Within GGA-PBE, the Al4P2AsSb(010) surface (Cm, no. 8) (10.1 Å thick) is found to have a VBM depth below vacuum of 5.22 eV.
Within DFT-LDA, the (11-20) surface of Pb4CdSTe4 (R3m) (8.8 Å film) is found to have a VBM depth below vacuum of 5.01 eV.